the Bethe-Salpeter equation (on r2SCAN's bands, from HSE06's gap) predicts that Ge<sub>6</sub>XeO<sub>12</sub> (I-43m) (gap: HSE06) has a photon energy of the first bright exciton (counted from HSE06's gap) of 4.32 eV. the Bethe-Salpeter equation (on r2SCAN's bands, from HSE06's gap) gives Li<sub>4</sub>TeCl<sub>2</sub> (Fddd) (gap: HSE06) a photon energy of the first bright exciton (counted from HSE06's gap) of 4.07 eV.